According to r2SCAN+rVV10, ordered SnTe<sub>0.25</sub>Se<sub>0.75</sub> (Pm) has a formation energy of -0.41 eV per atom.

At the r2SCAN meta-GGA level, NaLiSi2O5·2H2O (C2/c) shows a mean Bader atomic volume of sodium of 8.6 Å3, a mean Bader atomic volume of lithium of 3.1 Å3, a mean Bader atomic volume of hydrogen of 1.9 Å3, a mean Bader atomic volume of silicon of 2.8 Å3 and a mean Bader atomic volume of oxygen of 17.6 Å3.

According to r2SCAN meta-GGA, LaNiC<sub>2</sub> (lanthanum nickel dicarbide) (Amm2) has a bulk resistivity times mean free path along the axis where the product is largest of 24.9 ×10⁻¹⁶ Ω m².

At the r2SCAN meta-GGA level, TlRu(SO<sub>4</sub>)<sub>2</sub> (R-3) shows a NN S–O separation of 1.46 Å, a NN Ru–O separation of 2.04 Å and a NN Tl–O separation of 2.95 Å.

At the r2SCAN meta-GGA level, ordered W<sub>0.5</sub>Mo<sub>0.5</sub> (Cmme) shows a Drude plasma frequency of 7.65 eV, a square root of the mean-square Fermi velocity of 8.78 ×10⁵ m/s, an electrical resistivity times electron MFP of 7.81 ×10⁻¹⁶ Ω m², a minimum unscreened plasma frequency of 7.31 eV, a maximum plasma frequency of 7.95 eV and a product of resistivity and electron mean free path along the most favourable axis of 7.04 ×10⁻¹⁶ Ω m².

According to r2SCAN+rVV10, Rb<sub>2</sub>TlAlSb<sub>2</sub> (Ibam) has a zz component of the Al electric-field-gradient tensor in its principal axis system of -0.37 ×10²¹ V/m², an aluminum electric field gradient (EFG) asymmetry parameter of 0.36, an Al NQCC (absolute value) of 1.33 MHz, a highest-frequency Al NQR line of 0.389 MHz, a zz component of the Sb electric-field-gradient tensor in its principal axis system of 8.17 ×10²¹ V/m² and an antimony electric field gradient (EFG) asymmetry parameter of 0.42.

At the r2SCAN meta-GGA level, LaZnGa<sub>6</sub> (P4/mmm) shows a D(E<sub>F</sub>) of 0.29 per eV per atom.

According to r2SCAN meta-GGA, Ag<sub>4</sub>In<sub>2</sub>Ga<sub>5</sub> (Immm) has a zz component of the Ag electric-field-gradient tensor in its principal axis system of 2.87 ×10²¹ V/m², a silver electric field gradient (EFG) asymmetry parameter of 0.11, a zz component of the In electric-field-gradient tensor in its principal axis system of 3.79 ×10²¹ V/m², an indium electric field gradient (EFG) asymmetry parameter of 0.50, an In NQCC (absolute value) of 70.8 MHz and a highest-frequency In NQR line of 11.6 MHz.

According to r2SCAN+U+rVV10, K<sub>2</sub>BeMnCl<sub>6</sub> (R32) has a volume magnetization μ<sub>0M</sub> of 0.19 T.

At the r2SCAN meta-GGA level, Y<sub>2</sub>Al (Cmcm) shows a color coordinate L* of 81, a redness (a*) of -3, a CIELAB b* of 1 and a chroma in the CIE L*a*b* colour space of 3.

According to r2SCAN meta-GGA, Ca<sub>2</sub>AgSn (Fm-3m) has a mean interband ε″ (800–2500 nm) of 18.

At the r2SCAN meta-GGA level, V<sub>4</sub>Ga<sub>3</sub>Al<sub>2</sub> (C2/m) shows a single-crystal elastic constant C44 of 111 GPa, a single-crystal elastic constant C55 of 65.4 GPa, a single-crystal elastic constant C66 of 131 GPa, a single-crystal elastic constant C15 of -16.2 GPa, a single-crystal elastic constant C25 of -14.1 GPa and a single-crystal elastic constant C35 of 0.6 GPa.